DFT results

Task: estimate the PBEsol ΔSCF on r2SCAN+rVV10 geometries result for a B atom (bonded to 4 H and B; 2.5 Å above the adsorbate-free surface's top heavy atom) of intact adsorbed B2H6 on fluorinated monoclinic HfO2(001) surface with 7.6 bridging F atoms per nm² (coverage 0.95 per nm²) (remark: not checked against measurements; one of several forms of this termination; the surface is metastable, as it has a lower form; at best metastable, as a reacted form is lower).
Answer: B 1s BE shift (reference: B attached to B and 4 H in B2H6 vapor) -0.82 eV

Q: What does PBEsol ΔSCF on r2SCAN geometries give for the B-H pair (B_N–H_i) in hexagonal boron nitride (at the measured lattice, charge +1, atom: B with 1 H at 1.29 Å, 2 N at 1.40 Å and 1 B at 1.84 Å, bonded to the defect's own B) (remark: such values missed their lab check, which had only other elements; less sure, as charge may have moved towards the hole)?
A: The B 1s core-level binding energy shift from the defect-free crystal is 1.28 eV.

Q: What does all-electron r2SCAN ΔSCF on r2SCAN+rVV10 geometries give for a B atom (bonded to 3 F) of gaseous boron trifluoride (BF3) (isolated molecule)?
A: The E_B(B 1s) − E_B(B 1s of B bonded to 3 Cl in gas-phase BCl3) is 2.73 eV.

Q: What does r2SCAN ΔSCF give for the B-Sc pair (BGa–ScGa) in wurtzite gallium(III) nitride (space group P63mc, No. 186) (charge 0, atom: B with 4 N at 1.61 to 1.74 Å, part of the defect) (remark: such values missed their lab check, which had only other elements)?
A: The B 1s core-level shift with respect to B_Ga in the 0 charge state is -0.07 eV, the initial-state contribution to the B 1s core-level shift relative to substitutional B on the Ga site in charge state 0 is -0.08 eV and the final-state contribution to the B 1s core-level shift relative to B on the Ga site in charge state 0 is 0.01 eV.